Task: estimate the PBEsol ΔSCF on r2SCAN+rVV10 geometries result for an Al atom (bonded to 3 C, and to F of the surface) of intact adsorbed AlMe3 on F–Si(100)(2×1) with one Si–F bond per dimer atom (0.85 nm⁻² coverage) (remark: its lab check passed, but had no case like this; its calibration, in a metal, may not carry over; at best metastable, as a reacted form is lower).
Answer: EB(Al 2p3/2) (adsorbate-free surface E_vac = 0, calibrated to one experimental line) 78.01 eV

Task: estimate the PBEsol ΔSCF on r2SCAN+rVV10 geometries result for a surface Al atom (bonded to 3 N; 2.8 Å below the adsorbate-free surface's top heavy atom) beside intact adsorbed BF3 on pristine AlN(101̄0) (1.08 nm⁻² coverage) (remark: its lab check passed, but had no case like this; its calibration, in a metal, may not carry over; at best metastable, as a reacted form is lower; a bond of the surface opens).
Answer: EB(Al 2p3/2) (adsorbate-free surface E_vac = 0, calibrated to one experimental line) 78.49 eV

Q: What does r2SCAN ΔSCF on r2SCAN+rVV10 geometries give for a surface Al atom (bonded to 6 Al, and to 2 O of the adsorbate; 0.2 Å above the adsorbate-free surface's top heavy atom) beside reacted RuO4 (split into O3Ru (on Al) and O (on Al)) on bare Al(111) (coverage 0.91 per nm²) (remark: its lab check passed, but had no case like this; other products may be lower)?
A: The Al 2p3/2 BE (vs. EF, one-point calibration to experiment) is 73.51 eV, the Al 2p3/2 core-level shift with respect to the substrate line is 0.86 eV, the initial-state part of BE(Al 2p3/2) − BE(substrate Al 2p3/2) is 0.46 eV and the final-state relaxation term in BE(Al 2p3/2) − BE(substrate Al 2p3/2) is 0.40 eV.

Q: What does PBEsol ΔSCF on r2SCAN+rVV10 geometries give for a surface Al atom (bonded to 4 O, and to N of the adsorbate; 1.2 Å below the adsorbate-free surface's top heavy atom) beside intact adsorbed pyridine on bare a-Al₂O₃ (0.90 nm⁻² coverage) (remark: one small patch, and a learned potential made the glass; its calibration, in a metal, may not carry over; a bond of the surface opens)?
A: The EB(Al 2p3/2) (adsorbate-free surface E_vac = 0, calibrated to one experimental line) is 80.13 eV.